Calculated properties

1. fluorine interstitial impurity at the Σ3 (112)[1$\bar{1}$0] symmetric tilt grain boundary of CsCl-type RuAl, solute coverage of one atom per 0.87 nm²: PBEsol (remark: not checked against measurements) ground-state-site segregation energy from an interstitial site in bulk RuAl (negative if energetically favourable) -1.31 eV